First-principles data

RuBC (Amm2) | DFT-PBEsol | V/N 8.9 Å^3/atom